Calculated properties

r2SCAN meta-GGA gives the (201) facet of MgBePtO4 (No. 62) (remark: may be polar) a surface energy of 1.75 J/m2.

r2SCAN meta-GGA predicts that the (10-11) facet of C40 tantalum digermanide has a surface energy of 1.44 J/m2.

r2SCAN meta-GGA predicts that the (112) facet of TbIr2Si2 (No. 129) has a surface energy of 1.76 J/m2.

r2SCAN meta-GGA gives the (20-1) facet of K9BaO(CN2)4F (No. 3) a surface energy of 0.26 J/m2.

r2SCAN meta-GGA gives the (001) facet of CaLu2Rh2GeSi2 (No. 63) a surface energy of 1.17 J/m2.

r2SCAN meta-GGA predicts that the (111) facet of dicobalt boride (No. 140) has a surface energy of 2.87 J/m2.

r2SCAN+rVV10 predicts that the (112) facet of ordered Sn0.5Ge0.5Se2 (No. 82) has a surface energy of 0.57 J/m2.

r2SCAN meta-GGA predicts that the (010) facet of TbNiGa4 (No. 63) (spin polarization neglected) has a surface energy of 1.17 J/m2.

r2SCAN meta-GGA predicts that the (20-1) facet of BeB6C (No. 12) has a surface energy of 2.47 J/m2.

r2SCAN meta-GGA predicts that the (010) facet of yttrium fluoroselenide (No. 63) has a surface energy of 0.40 J/m2.

r2SCAN meta-GGA predicts that the (21-37) surface of Cu6Si (R-3m) has a surface energy of 1.53 J/m2.

r2SCAN+U predicts that the (100) facet of nickel(II) orthosilicate (No. 227) has a surface energy of 1.62 J/m2.

r2SCAN meta-GGA predicts that the (100) facet of Na2Ta5N8 (No. 13) has a surface energy of 0.93 J/m2.

r2SCAN meta-GGA predicts that the (10-11) facet of sodium lutetium fluoride (No. 143) has a surface energy of 0.79 J/m2.

r2SCAN meta-GGA gives the (113) surface of ZnSiN2 (P-4m2) a surface energy of 2.48 J/m2.

r2SCAN meta-GGA gives the (0001) facet of Re3Ir4 (No. 176) a surface energy of 2.94 J/m2.

r2SCAN meta-GGA predicts that the (010) facet of rubidium hydroxide (No. 36) has a surface energy of 0.12 J/m2.

r2SCAN meta-GGA gives the (111) facet of Rb5SiO4(OH) (No. 12) a surface energy of 0.33 J/m2.

r2SCAN+D4 gives the (01-11) surface of Ti(PO3NH3)(PO4) (P3) a surface energy of 0.75 J/m2.

r2SCAN+rVV10 gives the (0001) facet of Zn2ScTe4 (No. 164) a surface energy of 0.18 J/m2.

r2SCAN meta-GGA predicts that the (0001) facet of Zr30In5CBi18 (No. 162) has a surface energy of 1.03 J/m2.

r2SCAN meta-GGA predicts that the (111) surface of LiPtAl2 (Fm-3m) (another cut) has a surface energy of 1.28 J/m2.

r2SCAN meta-GGA gives the (12-32) facet of Na2Ba3Sr3Ca2B6N12 (No. 166) (remark: perhaps lowered by a distortion) a surface energy of 0.99 J/m2.

r2SCAN meta-GGA predicts that the (110) facet of AgCdIn2V3O12 (No. 15) has a surface energy of 0.56 J/m2.